DFT results

compound; space group; theory; result
LuFe2O4; No. 12; r2SCAN+U; "mean Bader basin volume (Lu) 11.9 Å³; mean Bader basin volume (Fe) 9.7 Å³; mean Bader basin volume (O) 13.7 Å³"
Ba2InSbTe5; No. 36; r2SCAN+rVV10; "mean Bader basin volume (Ba) 28.7 Å³; mean Bader basin volume (In) 23.4 Å³; mean Bader basin volume (Sb) 26.0 Å³; mean Bader basin volume (Te) 44.0 Å³"
RhPt3Ge2; No. 26; r²SCAN; "mean Bader basin volume (Rh) 15.7 Å³; mean Bader basin volume (Pt) 17.4 Å³; mean Bader basin volume (Ge) 11.3 Å³"
CaIrSi2; No. 63; r²SCAN; "mean Bader basin volume (Ca) 13.5 Å³; mean Bader basin volume (Ir) 25.5 Å³; mean Bader basin volume (Si) 17.0 Å³"
Ag2MoO2F4; No. 12; r2SCAN+rVV10; "mean Bader basin volume (Ag) 17.9 Å³; mean Bader basin volume (Mo) 8.3 Å³; mean Bader basin volume (O) 12.7 Å³; mean Bader basin volume (F) 12.3 Å³"
KLa5V2O13; No. 12; r²SCAN; "mean Bader basin volume (K) 16.9 Å³; mean Bader basin volume (La) 19.0 Å³; mean Bader basin volume (V) 7.5 Å³; mean Bader basin volume (O) 15.8 Å³"
La3PdO6; R-3; r²SCAN; "mean Bader basin volume (La) 18.6 Å³; mean Bader basin volume (Pd) 13.4 Å³; mean Bader basin volume (O) 14.3 Å³"
CaYCo4; No. 216; r²SCAN; "mean Bader basin volume (Ca) 12.1 Å³; mean Bader basin volume (Y) 15.0 Å³; mean Bader basin volume (Co) 16.5 Å³"